First-principles data

Formula  Symmetry  Functional  Result
Pb<sub>3</sub>CdS<sub>4</sub>  Pm-3m  rev-vdW-DF2  density of states within about 0.4 eV of the Fermi level 0.128 states/eV per atom; highest zone-centre vibration of the computed cell 148.9 cm⁻¹
IrMn<sub>2</sub>O<sub>4</sub>  Cmmm  PBEsol  density of states within about 0.4 eV of the Fermi level 0.283 states/eV per atom; spin polarisation near the Fermi level 62.29 %; highest zone-centre vibration of the computed cell 533.7 cm⁻¹; largest spin moment on one atom 3.795 μB